First-principles data

rev-vdW-DF2 gives NH2 adsorbed on bare Ti(0001) (coverage 0.84 per nm², intact) (remark: the same calculation in r2SCAN+rVV10 missed its lab check; the program warned about an electronic state; at best metastable, as a reacted form is lower in r2SCAN+rVV10) an adsorption energy (negative if bound) of -4.38 eV.

RPBE-D3//r²SCAN+rVV10 gives 1,2,4-triazole adsorbed on α-cristobalite SiO2(101) with 4.9 single silanols per nm² (coverage 0.61 per nm², intact) (remark: the same calculation in r2SCAN+rVV10 missed its lab check) an adsorption energy (negative if bound) of -0.99 eV.

RPBE-D3//r²SCAN+rVV10 predicts that TiBr4 adsorbed on the clean, buckled-dimer Si(100)-p(2×2) surface (coverage 0.85 per nm², intact) (remark: the same calculation in r2SCAN+rVV10 missed its lab check; partly dissociated, with a bond stretched by over 18%; the gap nearly closes, so it's sensitive to the cell and method; at best metastable, as a reacted form is lower in r2SCAN+rVV10) has an adsorption energy (negative if bound) of -1.77 eV.

rev-vdW-DF2//r²SCAN+rVV10 predicts that Si2Cl6 adsorbed on hydroxylated α-Al2O3(0001), with 15.3 bridging OH per nm² (coverage 0.73 per nm², intact) (remark: not checked against measurements; partly dissociated, with a bond stretched by over 18%; a bond of the surface opens) has an adsorption energy (negative if bound) of -0.87 eV.

optB88-vdW//rev-vdW-DF2 predicts that CH3Cl adsorbed on Mo(111) (remark: the same calculation in rev-vdW-DF2 missed its lab check) has an adsorption energy E_ads (negative = bound) of -0.64 eV and a formation energy relative to CH4(g), HCl(g) and H2(g) of 0.18 eV.

r²SCAN+rVV10 predicts that Hf(MeCp)2Me(OMe) adsorbed on amorphous Si3N4 with 4.3 NH2 and 4.3 NH per nm² (coverage 0.43 per nm², intact) (remark: not checked against measurements; one small patch, and a learned potential made the glass; the surface is metastable, as it has a lower form) has an adsorption energy (negative if bound) of -1.00 eV.

r²SCAN+rVV10 predicts that NbCl5 adsorbed on bare Ge(100), with buckled dimers (p(2×2)) (coverage 0.78 per nm², intact) (remark: this method missed its lab check; partly dissociated, with a bond stretched by over 18%) has an adsorption energy (negative if bound) of -1.92 eV.

RPBE-D3//r²SCAN+rVV10 predicts that ClF3/chlorinated rutile-TiO2(110) (Cl_t 2.6 nm⁻², Cl_br 2.6 nm⁻²) (coverage 0.87 per nm², intact) (remark: not checked against measurements; depends on the slab's thickness; at best metastable, as a reacted form is lower in r2SCAN+rVV10) has an adsorption energy (negative if bound) of -0.72 eV.